{"formula": "monoclinic ErMo2SbO9", "sg": "C2/c", "xc": "DFT-r2SCAN", "energy of formation [eV/atom]": -2.40}
{"formula": "Zr8Co3Au", "sg": "C222", "xc": "DFT-r2SCAN", "energy of formation [eV/atom]": -0.21}
{"formula": "orthorhombic TlCrCl3", "sg": "Pnma", "xc": "r²SCAN+U+rVV10", "energy of formation [eV/atom]": -1.29}
{"formula": "hexagonal Hf3Zr3ZnSb2", "sg": "P-62m", "xc": "DFT-r2SCAN", "energy of formation [eV/atom]": -0.59}
{"formula": "Pt3Cu2Ga", "sg": "Cmmm", "xc": "DFT-r2SCAN", "energy of formation [eV/atom]": -0.41}
{"formula": "monoclinic AgCO3", "sg": "C2/c", "xc": "DFT-r2SCAN", "energy of formation [eV/atom]": -0.92}
{"formula": "triclinic RbCu2MnCl8", "sg": "P-1", "xc": "r²SCAN+U+rVV10", "energy of formation [eV/atom]": -1.14}
{"formula": "ScSi", "sg": "Cmcm", "xc": "DFT-r2SCAN", "energy of formation [eV/atom]": -0.83}